Computed values

| Compound | Symmetry | System | Functional | Result |
|---|---|---|---|---|
| H2 K1 Na1 S2 | Pm, #6 | biaxial ε∥ = -0.5%, (001) plane | PET-OMat-S (machine-learned potential) | strain energy 0.042 meV atom⁻¹; ⟨σ∥⟩ (tension positive) -0.070 GPa |
| ordered W0.75Mo0.25S2 | P-6m2, #187 | biaxial ε∥ = +1.5%, (0001) plane | GFN1-xTB (tight binding) | strain energy 5.259 meV atom⁻¹; ⟨σ∥⟩ (tension positive) 3.203 GPa |
| Mg1 O3 Zn2 | P3m1, #156 | biaxial ε∥ = -2%, (0001) plane | CHGNet 0.3.0 (machine-learned potential) | strain energy 5.433 meV atom⁻¹; ⟨σ∥⟩ (tension positive) -3.567 GPa |
| Cd4 Hg2 S1 Se5 | P3m1, #156 | biaxial ε∥ = +1.6%, (11-20) plane | PBE+D3 | strain energy 2.669 meV atom⁻¹; ⟨σ∥⟩ (tension positive) 0.997 GPa |
| Bi1 K2 O6 Sb1 | R3, #146 | biaxial ε∥ = -4.5%, (10-10) plane | MACE-MPA-0 (machine-learned potential) | strain energy 23.18 meV atom⁻¹; ⟨σ∥⟩ (tension positive) -5.080 GPa |
| Al5 In1 N6 | P3m1, #156 | +3.6% shear deformation between [0001] and [11-20] | MACE-MPA-0 (machine-learned potential) | strain energy 3.353 meV atom⁻¹; shear stress 2.618 GPa |
| Pb2SnHfO6 | R3m | -3% uniaxial strain along [11-20] | PBE | strain energy 7.924 meV atom⁻¹; σ_uniaxial (tensile > 0) -5.699 GPa |
| rock-salt SnTe | Fm-3m | +1% biaxial strain in the (001) plane | PBE | strain energy 2.333 meV atom⁻¹; ⟨σ∥⟩ (tension positive) 1.086 GPa |
| As3 In7 N1 P3 | Imm2, #44 | biaxial ε∥ = +1.5%, (001) plane | PBEsol | strain energy 2.797 meV atom⁻¹; ⟨σ∥⟩ (tension positive) 1.223 GPa |
| Co1 Ni1 Ru1 | Cm, #8 | biaxial ε∥ = +1.2%, (100) plane | SevenNet-0 (machine-learned potential) | strain energy 1.654 meV atom⁻¹; ⟨σ∥⟩ (tension positive) 1.787 GPa |
| zircon-type YAsO4 | - | -0.8% uniaxial strain parallel to [100] | PBE | strain energy 0.601 meV atom⁻¹; σ_uniaxial (tensile > 0) -1.553 GPa |
| ordered Ge0.75Si0.25 | P-4m2, #115 | biaxial ε∥ = -2%, (100) plane | LDA | strain energy 10.12 meV atom⁻¹; ⟨σ∥⟩ (tension positive) -3.907 GPa |